Calculated properties

## rhombohedral AgPt₄ [No. 166]
HSE06 results
volume: 15.5 A^3/atom

## hexagonal B₂EuIr₃ [No. 191]
PBEsol results
softest optical mode frequency at q = 0 (negative if unstable): 94.62 cm-1

## orthorhombic Ta₃TiW₄ [No. 25]
r2SCAN results
mass density: 16.23 g/cm3
mean nearest-neighbour (NN) spacing: 2.623 Å
unit-cell parameter a: 5.129 Å
lattice parameter b: 5.181 Å
unit cell dimension c: 5.106 Å
mean Ti-site bond distance (CN = 14): 2.989 Å

## trigonal PtSe₆Sn₂ [No. 164]
rev-vdW-DF2 results
VRH shear modulus G: 20.30 GPa
Hill-averaged Young's modulus: 52.03 GPa
elastic stiffness constant C11: 116.5 GPa
elastic stiffness constant C12: 37.70 GPa
elastic stiffness constant C13: 24.54 GPa
elastic stiffness constant C33: 31.50 GPa

## rhombohedral MgS₅Zn₄ [No. 160]
PET-OMAD-S (machine-learned potential) results
ΔH_f: -0.94 eV per atom

## MgPbSSe [P4/mmm], on the lattice of MgCdSSe
revTPSS results
mean density of states in a window of roughly ±0.2 eV centred on E_F: 0.028 states/eV per atom

## GaAlAsSb [Pmc21], +0.5% biaxial strain in the (100) plane
PET-MAD-S 1.6+D3(BJ) (machine-learned potential) results
softest optical mode frequency at q = 0 (negative if unstable): 56.23 cm-1

## rhombohedral S₂SeZr₃ [No. 155]
PET-OMAD-S (machine-learned potential) results
volume: 18.0 A^3/atom

## Ag2AuSn2 [P3m1]
PBEsol results
softest optical mode frequency at q = 0 (negative if unstable): 34.83 cm-1

## monoclinic C₂CoN₂SSe [No. 8]
r²SCAN+rVV10 results
mean Co-site bond distance (CN = 2): 1.967 Å

## orthorhombic CdSSeZn [No. 26]
MS0 results
volume: 24.1 A^3/atom

## orthorhombic Co₆Sn₃TiZr₂ [No. 71]
LDA results
mean density of states in a window of roughly ±0.4 eV centred on E_F: 0.794 states/eV per atom
spin polarization near the Fermi level: -17.28 %
maximum local spin moment: 0.793 Bohr magnetons